Simulation summary

According to B3LYP, ordered Sc0.5Al0.5N (P4/mmm, no. 123) (+3.6% [110] uniaxial strain, lateral dimensions fixed) has a calculated band-gap energy of 2.3 eV.
According to HSE06, sodium oxide (Na2O) (Fm-3m, no. 225) (-3% [001] uniaxial strain) has a calculated band-gap energy of 3.5 eV.
According to PBE, rock-salt NaBr (Fm-3m) (at 6 GPa) has a calculated band-gap energy of 4.7 eV. As measured, NaBr (rock-salt, Fm-3m) at ambient pressure has a band gap of 7.5 eV (approximate).
At the PBE level, rutile ruthenium dioxide (+1% [110] uniaxial strain) shows a calculated band-gap energy of 0.0 eV. As measured, unstrained RuO2 (rutile, P42/mnm) has a band gap of 0 eV (metallic, no gap).
At the PBEsol level, YScAlN3 (P3m1) (-3% biaxial strain in the (0001) plane) (remark: doubtful: the gap is so narrow that the bands may be crossed or inverted) shows a calculated band-gap energy of 0.1 eV.
According to GW (G0W0 from PBE), LiI (Fm-3m) has a calculated band-gap energy of 5.9 eV. In experiments on it, the band gap is 6.0 eV.
According to PBEsol, Pt3Al (I4/mcm) has a calculated band-gap energy of 0.0 eV.
According to PBEsol, zinc-blende AlAs (F-43m) (+1% uniaxial strain along [001]) has a calculated band-gap energy of 1.3 eV. When unstrained AlAs (F-43m) is measured, the band gap is 2.17 eV (298 K).